Computed values

According to DFT-r2SCAN, Sr₅Sn₃ (I4/mcm, #140) has a transport spin polarization (negative if minority spins dominate) of 0.0 %, a minimum plasma energy ħω_p over all directions of 0.51 eV, a largest principal plasma frequency of 0.58 eV, a ρλ product of 379.5 10⁻¹⁶ Ω m², a resistivity × electron MFP, best axis of 328.6 10⁻¹⁶ Ω m² and a highest ρλ among the transport axes of 549.9 10⁻¹⁶ Ω m².
According to r2SCAN+rVV10, BiNb₆S₈ (P-3, #147) has a transport spin polarization (negative if minority spins dominate) of 0.0 %, an rms group velocity of electrons at the Fermi energy of 3.44 10⁵ m/s, a minimum plasma energy ħω_p over all directions of 1.45 eV, a ρλ product of 35.5 10⁻¹⁶ Ω m², a resistivity × electron MFP, best axis of 17.8 10⁻¹⁶ Ω m² and a highest ρλ among the transport axes of 70.7 10⁻¹⁶ Ω m².
According to r2SCAN+rVV10, BaSi2 (R-3m) has a transport spin polarization (negative if minority spins dominate) of 0.0 %, an rms group velocity of electrons at the Fermi energy of 4.51 10⁵ m/s, a minimum plasma energy ħω_p over all directions of 2.01 eV, a ρλ product of 31.3 10⁻¹⁶ Ω m², a resistivity × electron MFP, best axis of 18.6 10⁻¹⁶ Ω m² and a highest ρλ among the transport axes of 47.5 10⁻¹⁶ Ω m².
According to r2SCAN+rVV10, CaSc₃Zn₈ (Pmmm, #47) has a transport spin polarization (negative if minority spins dominate) of 0.0 %, an rms group velocity of electrons at the Fermi energy of 5.19 10⁵ m/s, a minimum plasma energy ħω_p over all directions of 2.86 eV, a ρλ product of 13.6 10⁻¹⁶ Ω m², a resistivity × electron MFP, best axis of 8.7 10⁻¹⁶ Ω m² and a highest ρλ among the transport axes of 29.1 10⁻¹⁶ Ω m².
At the DFT-r2SCAN level, Th₃Al₂C₄ (P2/m, #10) shows a transport spin polarization (negative if minority spins dominate) of 0.0 %, a minimum plasma energy ħω_p over all directions of 2.25 eV, a largest principal plasma frequency of 3.10 eV, a ρλ product of 34.5 10⁻¹⁶ Ω m², a resistivity × electron MFP, best axis of 22.8 10⁻¹⁶ Ω m² and a highest ρλ among the transport axes of 50.3 10⁻¹⁶ Ω m².
At the r2SCAN+rVV10 level, CsScI3 (P63/mmc) shows a transport spin polarization (negative if minority spins dominate) of 0.0 %, an rms group velocity of electrons at the Fermi energy of 3.42 10⁵ m/s, a minimum plasma energy ħω_p over all directions of 0.82 eV, a ρλ product of 67.6 10⁻¹⁶ Ω m², a resistivity × electron MFP, best axis of 32.8 10⁻¹⁶ Ω m² and a highest ρλ among the transport axes of 143.7 10⁻¹⁶ Ω m².
According to r2SCAN+rVV10, ScZn₂ (P6/mmm, #191) has a transport spin polarization (negative if minority spins dominate) of 0.0 %, an rms group velocity of electrons at the Fermi energy of 6.27 10⁵ m/s, a minimum plasma energy ħω_p over all directions of 4.98 eV, a ρλ product of 9.9 10⁻¹⁶ Ω m², a resistivity × electron MFP, best axis of 6.9 10⁻¹⁶ Ω m² and a highest ρλ among the transport axes of 12.8 10⁻¹⁶ Ω m².
At the DFT-r2SCAN level, LiTi₃O₄ (Pm-3m, #221) shows a transport spin polarization (negative if minority spins dominate) of 5 %, a minimum plasma energy ħω_p over all directions of 5.35 eV, a largest principal plasma frequency of 5.35 eV, a ρλ product of 8.2 10⁻¹⁶ Ω m², a resistivity × electron MFP, best axis of 8.2 10⁻¹⁶ Ω m² and a highest ρλ among the transport axes of 8.2 10⁻¹⁶ Ω m².
At the r2SCAN+rVV10 level, Sr₂PtGaGe₂ (P3m1, #156) shows a transport spin polarization (negative if minority spins dominate) of 0.0 %, an rms group velocity of electrons at the Fermi energy of 7.02 10⁵ m/s, a minimum plasma energy ħω_p over all directions of 0.92 eV, a ρλ product of 33.1 10⁻¹⁶ Ω m², a resistivity × electron MFP, best axis of 23.5 10⁻¹⁶ Ω m² and a highest ρλ among the transport axes of 178.1 10⁻¹⁶ Ω m².
According to DFT-r2SCAN, BaNi₂P₂ (I4/mmm, #139) has a transport spin polarization (negative if minority spins dominate) of 0.0 %, a minimum plasma energy ħω_p over all directions of 3.07 eV, a largest principal plasma frequency of 5.67 eV, a ρλ product of 10.7 10⁻¹⁶ Ω m², a resistivity × electron MFP, best axis of 8.2 10⁻¹⁶ Ω m² and a highest ρλ among the transport axes of 27.1 10⁻¹⁶ Ω m².
According to r2SCAN+rVV10, CaAuSi (P6₃/mmc, #194) has a transport spin polarization (negative if minority spins dominate) of -14 %, an rms group velocity of electrons at the Fermi energy of 7.33 10⁵ m/s, a minimum plasma energy ħω_p over all directions of 3.58 eV, a ρλ product of 15.3 10⁻¹⁶ Ω m², a resistivity × electron MFP, best axis of 13.1 10⁻¹⁶ Ω m² and a highest ρλ among the transport axes of 23.2 10⁻¹⁶ Ω m².
At the r2SCAN+rVV10 level, CrB-type niobium monoboride (Cmcm, #63) shows a transport spin polarization (negative if minority spins dominate) of 0.0 %, an rms group velocity of electrons at the Fermi energy of 6.87 10⁵ m/s, a minimum plasma energy ħω_p over all directions of 4.22 eV, a ρλ product of 14.3 10⁻¹⁶ Ω m², a resistivity × electron MFP, best axis of 12.6 10⁻¹⁶ Ω m² and a highest ρλ among the transport axes of 19.0 10⁻¹⁶ Ω m².
At the r2SCAN+rVV10 level, Zr₂PCl₂ (R-3m, #166) shows a transport spin polarization (negative if minority spins dominate) of 0.0 %, an rms group velocity of electrons at the Fermi energy of 7.54 10⁵ m/s, a minimum plasma energy ħω_p over all directions of 0.45 eV, a ρλ product of 20.5 10⁻¹⁶ Ω m², a resistivity × electron MFP, best axis of 13.7 10⁻¹⁶ Ω m² and a largest principal plasma frequency of 5.31 eV.
According to r2SCAN+rVV10, Nb₂Te (P4/nmm, #129) has a transport spin polarization (negative if minority spins dominate) of 0.0 %, an rms group velocity of electrons at the Fermi energy of 2.60 10⁵ m/s, a minimum plasma energy ħω_p over all directions of 1.78 eV, a ρλ product of 24.6 10⁻¹⁶ Ω m², a resistivity × electron MFP, best axis of 21.6 10⁻¹⁶ Ω m² and a highest ρλ among the transport axes of 34.2 10⁻¹⁶ Ω m².
According to r2SCAN+rVV10, Y₂Mg₂Ru (I4/mmm, #139) has a transport spin polarization (negative if minority spins dominate) of 0.0 %, an rms group velocity of electrons at the Fermi energy of 6.31 10⁵ m/s, a minimum plasma energy ħω_p over all directions of 4.17 eV, a ρλ product of 16.0 10⁻¹⁶ Ω m², a resistivity × electron MFP, best axis of 11.4 10⁻¹⁶ Ω m² and a highest ρλ among the transport axes of 19.9 10⁻¹⁶ Ω m².
At the r2SCAN+rVV10 level, PtCu2Au7AlO2 (P3m1) shows a transport spin polarization (negative if minority spins dominate) of 0.0 %, an rms group velocity of electrons at the Fermi energy of 8.91 10⁵ m/s, a minimum plasma energy ħω_p over all directions of 0.54 eV, a ρλ product of 13.4 10⁻¹⁶ Ω m², a resistivity × electron MFP, best axis of 9.0 10⁻¹⁶ Ω m² and a largest principal plasma frequency of 7.21 eV.
At the r2SCAN+D4 level, 1T-titanium(IV) telluride (P-3m1, #164) shows a transport spin polarization (negative if minority spins dominate) of 0.0 %, an rms group velocity of electrons at the Fermi energy of 4.10 10⁵ m/s, a minimum plasma energy ħω_p over all directions of 1.63 eV, a largest principal plasma frequency of 2.96 eV, a ρλ product of 32.7 10⁻¹⁶ Ω m² and a resistivity × electron MFP, best axis of 25.6 10⁻¹⁶ Ω m².
At the DFT-r2SCAN level, K2LuZn3Ge3 (P3m1) shows a transport spin polarization (negative if minority spins dominate) of 0.0 %, a minimum plasma energy ħω_p over all directions of 0.19 eV, a largest principal plasma frequency of 3.73 eV, a ρλ product of 36.2 10⁻¹⁶ Ω m², a resistivity × electron MFP, best axis of 24.2 10⁻¹⁶ Ω m² and an rms group velocity of electrons at the Fermi energy of 5.78 10⁵ m/s.
At the r2SCAN+rVV10 level, SrNb₆O (P4/nmm, #129) shows a transport spin polarization (negative if minority spins dominate) of 0.0 %, an rms group velocity of electrons at the Fermi energy of 3.52 10⁵ m/s, a minimum plasma energy ħω_p over all directions of 1.63 eV, a ρλ product of 9.5 10⁻¹⁶ Ω m², a resistivity × electron MFP, best axis of 6.7 10⁻¹⁶ Ω m² and a highest ρλ among the transport axes of 63.8 10⁻¹⁶ Ω m².
According to DFT-PBEsol, NbPtGe (Pnma, #62) has a transport spin polarization (negative if minority spins dominate) of 0.0 % and a plasma energy ratio max(ħω_p)/min(ħω_p) of 1.11.
At the r2SCAN+rVV10 level, KMo₂ReTe₃ (P2₁/m, #11) shows a transport spin polarization (negative if minority spins dominate) of 0.0 %, an rms group velocity of electrons at the Fermi energy of 3.86 10⁵ m/s, a minimum plasma energy ħω_p over all directions of 0.38 eV, a ρλ product of 48.7 10⁻¹⁶ Ω m², a resistivity × electron MFP, best axis of 17.3 10⁻¹⁶ Ω m² and a highest ρλ among the transport axes of 562.5 10⁻¹⁶ Ω m².
At the DFT-r2SCAN level, YCuSi (P6₃/mmc, #194) shows a transport spin polarization (negative if minority spins dominate) of 0.0 %.
At the r2SCAN+rVV10 level, CsTaTe₃ (P6₃/mmc, #194) shows a transport spin polarization (negative if minority spins dominate) of 0.0 %, an rms group velocity of electrons at the Fermi energy of 1.90 10⁵ m/s, a minimum plasma energy ħω_p over all directions of 1.01 eV, a ρλ product of 103.9 10⁻¹⁶ Ω m², a resistivity × electron MFP, best axis of 78.7 10⁻¹⁶ Ω m² and a highest ρλ among the transport axes of 123.8 10⁻¹⁶ Ω m².
At the r2SCAN+rVV10 level, Ba₂Pt₂I (P6₃/mmc, #194) shows a transport spin polarization (negative if minority spins dominate) of 14 %, an rms group velocity of electrons at the Fermi energy of 3.14 10⁵ m/s, a minimum plasma energy ħω_p over all directions of 0.89 eV, a ρλ product of 34.2 10⁻¹⁶ Ω m², a resistivity × electron MFP, best axis of 23.7 10⁻¹⁶ Ω m² and a highest ρλ among the transport axes of 314.8 10⁻¹⁶ Ω m².
At the r2SCAN+rVV10 level, molybdenum diphosphide (MoP₂) (C2/m, #12) shows a transport spin polarization (negative if minority spins dominate) of 0.0 %, an rms group velocity of electrons at the Fermi energy of 4.27 10⁵ m/s, a minimum plasma energy ħω_p over all directions of 1.83 eV, a ρλ product of 32.2 10⁻¹⁶ Ω m², a resistivity × electron MFP, best axis of 17.8 10⁻¹⁶ Ω m² and a highest ρλ among the transport axes of 56.0 10⁻¹⁶ Ω m².
At the DFT-r2SCAN level, CsNb3Sn5 (P6/mmm) shows a transport spin polarization (negative if minority spins dominate) of 0.0 %, a minimum plasma energy ħω_p over all directions of 1.34 eV, a largest principal plasma frequency of 4.45 eV, a ρλ product of 21.3 10⁻¹⁶ Ω m², a resistivity × electron MFP, best axis of 14.9 10⁻¹⁶ Ω m² and a highest ρλ among the transport axes of 155.3 10⁻¹⁶ Ω m².
According to r2SCAN+rVV10, hexagonal rhodium monoboride has a transport spin polarization (negative if minority spins dominate) of 0.0 %, an rms group velocity of electrons at the Fermi energy of 8.51 10⁵ m/s, a minimum plasma energy ħω_p over all directions of 4.65 eV, a ρλ product of 18.2 10⁻¹⁶ Ω m², a resistivity × electron MFP, best axis of 13.0 10⁻¹⁶ Ω m² and a highest ρλ among the transport axes of 22.7 10⁻¹⁶ Ω m².
At the r2SCAN+rVV10 level, LaAuBi₂ (P4/nmm, #129) shows a transport spin polarization (negative if minority spins dominate) of 0.0 %, an rms group velocity of electrons at the Fermi energy of 7.46 10⁵ m/s, a minimum plasma energy ħω_p over all directions of 2.69 eV, a ρλ product of 22.7 10⁻¹⁶ Ω m², a resistivity × electron MFP, best axis of 18.9 10⁻¹⁶ Ω m² and a highest ρλ among the transport axes of 38.2 10⁻¹⁶ Ω m².
At the r2SCAN+rVV10 level, Pr2Pt2Te (R-3m) shows a transport spin polarization (negative if minority spins dominate) of 0.0 %, an rms group velocity of electrons at the Fermi energy of 3.00 10⁵ m/s, a minimum plasma energy ħω_p over all directions of 0.51 eV, a ρλ product of 634.9 10⁻¹⁶ Ω m², a resistivity × electron MFP, best axis of 511.8 10⁻¹⁶ Ω m² and a highest ρλ among the transport axes of 721.6 10⁻¹⁶ Ω m².
At the DFT-r2SCAN level, La₄As₃Te (R-3m, #166) shows a transport spin polarization (negative if minority spins dominate) of 0.0 %.
At the r2SCAN+rVV10 level, ZrIr₃B₄ (P6₃/m, #176) shows a transport spin polarization (negative if minority spins dominate) of 0.0 %, an rms group velocity of electrons at the Fermi energy of 3.41 10⁵ m/s, a minimum plasma energy ħω_p over all directions of 2.45 eV, a ρλ product of 18.9 10⁻¹⁶ Ω m², a resistivity × electron MFP, best axis of 11.8 10⁻¹⁶ Ω m² and a highest ρλ among the transport axes of 27.1 10⁻¹⁶ Ω m².
According to r2SCAN+rVV10, KTi₄S₈ (I4/m, #87) has a transport spin polarization (negative if minority spins dominate) of 0.0 %, an rms group velocity of electrons at the Fermi energy of 2.56 10⁵ m/s, a minimum plasma energy ħω_p over all directions of 0.89 eV, a ρλ product of 44.2 10⁻¹⁶ Ω m², a resistivity × electron MFP, best axis of 18.7 10⁻¹⁶ Ω m² and a highest ρλ among the transport axes of 139.6 10⁻¹⁶ Ω m².